CdHg3S4 (Amm2) was studied in DFT-PBEsol, where its volume per atom equals 26.7 Å3/atom. Within DFT-PBEsol, lithium-site zinc (Zn_Li) in lithium hexafluoroantimonate (R-3) (substitution level 1/4) (remark: doubtful) is found to have a total magnetization of the cell of 0.401 Bohr magnetons and a maximum local spin moment of 0.039 Bohr magnetons. MnB (Cmcm) was studied in PBEsol+DMFT, where its maximum dynamically screened moment of a d shell in the paramagnetic state equals 1.271 Bohr magnetons and its largest equal-time local magnetic moment of any d shell equals 2.249 Bohr magnetons. Within DFT-PBEsol, a neutral silicon vacancy defect (v_Si) (site 4 of 4) in C3 Si2 Ta1 (Cm) (simulation box of 36 atoms) (remark: doubtful: the cell isn't fully relaxed) is found to have a density of states N(E) averaged over approximately EF ± 0.4 eV of 0.170 states/eV per atom. Within optPBE-vdW, tantalum-site hafnium (Hf_Ta) in Cu1 Ir2 Ta1 (P4/mmm) (substitution level 1/8) (remark: doubtful: it includes the strain energy of another functional's geometry) is found to have an energy of substitution of -1.25 eV. Within DFT-HSE06, the (001) surface of TaCuGe (Pnma) (11.1 Å film) is found to have a work function of 4.29 eV. Within DFT-PBEsol, nickel-site cadmium (Cd_Ni) in Fe1 Ni1 Pt2 (P4/mmm) (substitution level 1/8) is found to have a density of states N(E) averaged over approximately EF ± 0.4 eV of 0.942 states/eV per atom, a spin polarization around the Fermi energy of -54.91 % and a maximum local spin moment of 3.184 Bohr magnetons. Au1 La2 Si2 Zn1 (P-6m2) was studied in DFT-r2SCAN, where its density of states N(E) averaged over approximately EF ± 0.4 eV equals 0.614 states/eV per atom.